DFT results

| Formula | Space group | Case | Method | Remark | Surface energy [J/m2] | experimental value |
|---|---|---|---|---|---|---|
| WCoNi2 | I4/mmm | (100) surface, 3.5 Å film | DFT (PBEsol) | - | 3.13 | - |
| Hf2Ti3CN4 | I4mm | (110) surface, 8.7 Å film | DFT (PBEsol) | - | 1.53 | - |
| Ba6 In1 Mg2(1 1 0) surface | Fmmm | 11.2 Å slab | vdW-DF | doubtful: it includes the strain energy of another functional's geometry | 0.57 | - |
| tetragonal antiperovskite Cr3NAs(1 0 0) surface | - | 7.9 Å slab | DFT (PBEsol) | doubtful: the cells may be in different spin or electronic states, so their differences needn't come from the stated change | 2.03 | - |
| Heusler ScPd2Al(1 1 0) surface | Fm-3m | 11.1 Å slab | mBEEF | doubtful: it includes the strain energy of another functional's geometry | 1.31 | - |
| Nb1 W1(0 1 0) surface | Cmmm | 11.3 Å slab | SevenNet-0 (machine-learned potential) | - | 2.69 | - |
| Ag1 Ge2 Ir1(1 0 0) surface | Pmn21 | 7.4 Å slab | r2SCAN meta-GGA | doubtful: it includes the strain energy of another functional's geometry | 0.79 | - |
| Si3C2Ge | Pmn21 | (100) surface, 9.3 Å film | DFT (PBEsol) | - | 1.75 | - |
| AgAsO3 | C2/m | (110) surface, 16.3 Å film | HSE06 hybrid DFT | doubtful: it includes the strain energy of another functional's geometry | 0.50 | - |
| Fr2Se3 | Cmc21 | (110) surface, 6.5 Å film | r2SCAN meta-GGA | - | 0.14 | - |
| α-cristobalite SiO2(0 0 1) surface | P41212 | 5.3 Å slab | r2SCAN meta-GGA | - | 2.23 | SiO2 (amorphous, fused silica): mean surface energy 0.3 J/m² (approximate, solid-vapour) |
| Zr2CoNiSb2 | I-42d | (110) surface, 6.4 Å film | MACE-MPA-0 (machine-learned potential) | - | 1.50 | - |
| Au1 Cu2 Hf3 Zn3(10-10) surface | P-62m | 12.0 Å slab | DFT-LDA | doubtful: it includes the strain energy of another functional's geometry | 2.51 | - |
| BaAuO2 | P63/mmc | (11-20) surface, 4.2 Å film | HSE06 hybrid DFT | doubtful: it includes the strain energy of another functional's geometry | 0.30 | - |
| La3 Ni1 Rh2 Sn3(10-10) surface | P-62m | 6.5 Å slab | r2SCAN meta-GGA | - | 1.10 | - |
| Ag1 Al3 Ge2 La3(10-10) surface | P-62m | 18.9 Å slab | r2SCAN+SOC | doubtful: it includes the strain energy of another functional's geometry | 0.92 | - |